Simulation summary

Within HSE06+rVV10 on r2SCAN+rVV10 geometries, one Mo atom on free-standing nanoporous graphene with a F-terminated one-ring pore (6 C atoms removed, 6 rim atoms each bonded to one F) (remark: the same calculation in r2SCAN+rVV10 missed its lab check; a lower state that displaces an atom of the sheet isn't counted) is found to have a binding strength at the deepest site, measured from the isolated atom (positive if bound) of 0.67 eV and a ΔE at the most stable site, relative to an adatom on the defect-free sheet of -0.40 eV.

A pair of substitutional tungsten (replacing copper) and interstitial oxygen atoms in Cu (Fm-3m, no. 225) (108-site supercell) was studied in r2SCAN (remark: not checked against measurements), where its binding energy Eb in the most energetically favorable arrangement identified (positive values indicate attraction) equals 0.659 eV.

isolated Sn atom on substrate-free 1H-MoSe2 single layer with two side-by-side through-thickness Se divacancies was studied in RPBE on r2SCAN+rVV10 geometries (remark: the same calculation in r2SCAN+rVV10 missed its lab check), where its binding strength at the deepest site, measured from the isolated atom (positive if bound) equals 2.94 eV, its saddle-point energy for passing through, measured from the free-atom limit equals -1.41 eV, its ΔE at the most stable site, relative to an adatom on the defect-free sheet equals -2.35 eV and its transition-state energy of through-layer migration, adatom on the pristine layer as reference equals -0.83 eV.

Within RPBE on r2SCAN+rVV10 geometries, one Au adatom on freestanding perfect 1H-WSe2 monolayer with the in-plane lattice expanded by 6% biaxially (remark: the same calculation in r2SCAN+rVV10 missed its lab check) is found to have a binding strength at the deepest site, measured from the isolated atom (positive if bound) of 0.28 eV and a saddle-point energy for passing through, measured from the free-atom limit of 1.69 eV.

one tin atom on an unsupported 1T-ZrS2 monolayer with two sulfur vacancies, one on each side, at the closest possible distance was studied in HSE06+rVV10 on r2SCAN+rVV10 geometries (remark: the same calculation in r2SCAN+rVV10 missed its lab check; the empty opening is metastable), where its binding strength at the deepest site, measured from the isolated atom (positive if bound) equals 2.93 eV and its ΔE at the most stable site, relative to an adatom on the defect-free sheet equals -0.60 eV.

one Fe atom on free-standing pristine monolayer 1T-HfS2 was studied in r2SCAN+rVV10 (remark: this method missed its lab check), where its binding strength at the deepest site, measured from the isolated atom (positive if bound) equals 3.61 eV and its lowest-energy-site energy with respect to bulk iron equals 1.28 eV.

single Al atom on free-standing monolayer 1H-MoS2 with a V_MoS3 vacancy complex (one Mo and three neighbouring S, cut from the upper face) was studied in rev-vdW-DF2 on r2SCAN+rVV10 geometries (remark: the same calculation in r2SCAN+rVV10 missed its lab check), where its binding strength at the deepest site, measured from the isolated atom (positive if bound) equals 4.28 eV and its ΔE at the most stable site, relative to an adatom on the defect-free sheet equals -2.79 eV.

The Ti_Al–C_Ni pair with C off-center in AlNi (Pm-3m, no. 221) (CsCl type structure, 108-site supercell) was studied in PBEsol on rescaled r2SCAN geometries (remark: not checked against measurements; the lone C has another site of nearly the same energy; may include binding to the vacancy beside C), where its binding energy Eb in the most energetically favorable arrangement identified (positive values indicate attraction) equals 0.852 eV.